DFT results

4H-SiC [P63mc], interstitial Ti, 4H polytype, charge +1, spin 3/2, about C3v symmetry, nucleus: C with 4 Si at 1.84 to 1.98 Å and 1 Ti at 2.12 Å, 2.12 Å from the atom with the most spin, mean of 3 alike by HSE06 hybrid DFT => isotropic ¹³C hyperfine coupling constant -2.23 MHz, dipolar part of the ¹³C hyperfine interaction, (A∥ − A_iso)/2 -1.24 MHz, Voronoi spin population of the atom 0.140 electrons, p contribution to the site's PAW-sphere spin magnetisation 0.045 electrons
C (carbon) [Fd-3m], substitutional As, charge 0, spin 1/2, about C3v symmetry, nucleus: C with 4 C at 1.53 to 1.55 Å, 4.38 Å from the atom with the most spin, mean of 3 alike by HSE06 hybrid DFT (remark: the cell is far too small for this state) => isotropic ¹³C hyperfine coupling constant 36.5 MHz, dipolar part of the ¹³C hyperfine interaction, (A∥ − A_iso)/2 0.34 MHz, Voronoi spin population of the atom 0.008 electrons, s-projected spin magnetization within the atom's PAW sphere 0.004 electrons, p contribution to the site's PAW-sphere spin magnetisation 0.001 electrons